We ran r²SCAN on LaCoNiAs2 [P4/nmm] and found that its net moment is 0.00 μB/atom. When SrMnO3 [Pm-3m] is calculated with r²SCAN, the net moment is 0.00 μB/atom. When Ag2 Cu1 Nb1 Te4 [P-42m] is calculated with r²SCAN+rVV10, the net moment is 0.00 μB/atom. When Sn5Se7 [C2/m] is calculated with r²SCAN+rVV10, the net moment is 0.00 μB/atom. We ran r²SCAN+rVV10 on Al1 Cu1 Ge1 S4 [I-4] and found that its net moment is 0.00 μB/atom. We ran r²SCAN on Mg2 Si2 Th1 [P4/mmm] and found that its net moment is 0.00 μB/atom. When perovskite bismuth indate [Pna2_1] is calculated with r²SCAN, the net moment is 0.00 μB/atom. When B1 Pt6 Sc2 [R-3m] is calculated with r²SCAN, the net moment is 0.00 μB/atom. We ran r²SCAN on Al1 Na1 P1 [P-3m1] and found that its net moment is 0.00 μB/atom. When CoC6O2N6H8 [C2/m] is calculated with r²SCAN+rVV10 (remark: the magnetic order is undecided), the net moment is 0.13 μB/atom. When Ruddlesden-Popper barium orthostannate is calculated with r²SCAN, the net moment is 0.00 μB/atom. When Ag1 Cd1 Cu1 Se4 Si1 [I-4] is calculated with r²SCAN, the net moment is 0.00 μB/atom. We ran r²SCAN on C15 Laves phase BaRh2 and found that its net moment is 0.17 μB/atom. When As1 Rh1 Se1 [Pbca] is calculated with r²SCAN, the net moment is 0.00 μB/atom. We ran HSE06+D3 on Ag2 Ga1 Se4 Tl1 [I-4] and found that its net moment is 0.00 μB/atom. We ran optB86b-vdW on Ga1 I1 S1 [Pnnm] and found that its net moment is 0.00 μB/atom. We ran r²SCAN on AgCd2AlSe4 [I-42m] and found that its net moment is 0.00 μB/atom. When F6 Ni1 Sn1 [R-3] is calculated with r²SCAN+U, the net moment is 0.00 μB/atom. When hafnium titanate [P2_12_12] is calculated with r²SCAN, the net moment is 0.00 μB/atom. We ran GGA-PBEsol on Co3 Sc1 Ti2 [P4/mmm] (remark: the magnetic order is undecided) and found that its net moment is 0.24 μB/atom. When cubic calcium zirconate [Pm-3m] is calculated with r²SCAN0, the net moment is 0.00 μB/atom. We ran r²SCAN+rVV10 on La1 Si1 Te3 [P2_1/c] and found that its net moment is 0.00 μB/atom. When Ge6 Mn6 Sc1 [P6/mmm] is calculated with r²SCAN, the net moment is 0.00 μB/atom. When B6 Ta1 Ti4 [Amm2] is calculated with r²SCAN, the net moment is 0.00 μB/atom. We ran r²SCAN+U on NiP2O6 [C2/c] and found that its net moment is 0.00 μB/atom. When molybdenum mononitride [P6_3/mmc] is calculated with r²SCAN, the net moment is 0.00 μB/atom. When Ga4 Li1 Sc3 [I4/mmm] is calculated with r²SCAN, the net moment is 0.00 μB/atom. We ran r²SCAN on La3YO6 [Cm] and found that its net moment is 0.00 μB/atom. We ran r²SCAN on Pd5 Sr1 [P6/mmm] and found that its net moment is 0.00 μB/atom. We ran r²SCAN on AuCu3-type YTl3 [Pm-3m] and found that its net moment is 0.00 μB/atom. We ran HSE on Ag1 Al1 Cr4 S8 [F-43m] and found that its net moment is 0.00 μB/atom. When C1 F1 O2 Rb1 [Pnma] is calculated with r²SCAN, the net moment is 0.00 μB/atom.